Calculated properties

| Formula | Space group | Functional | Remark | Formation energy per atom [eV per atom] |
|---|---|---|---|---|
| YNbO4 | No. 115 | PW91 | doubtful: it includes the strain energy of another functional's geometry | -3.01 |
| MoWAl2N4 | No. 156 | revPBE | doubtful: it includes the strain energy of another functional's geometry | -0.42 |